DFT results

compound  symmetry  case  method  result
GeN4PbZn2  Pmn21  -  DFT-HSE06  E_form 0.14 eV per atom
As4Rh6Sr  P-6m2  (10-10) face  DFT-r2SCAN  surface energy 1.31 J/m^2
BV2  I4/mcm  -  DFT-r2SCAN  net spin moment 0.00 μB/atom
KNb2O6Sr  P4/mmm  -  r2SCAN+rVV10  net spin moment 0.00 μB/atom
As2MnO6  P-31m  (10-11) face  r2SCAN+rVV10  surface energy 1.15 J/m^2
AsC  P63/mmc  without spin polarization  DFT-r2SCAN  cell volume per atom 15.4 A^3/atom
Be3Te4Zn  I-42m  -  DFT-HSE06  calculated band gap 2.76 eV
Ga20O48Sc11Tc  F222  -  r2SCAN0  calculated Eg^dir 4.51 eV; density 5.43 g/cc; ΔE vs. competing phases 69 meV per atom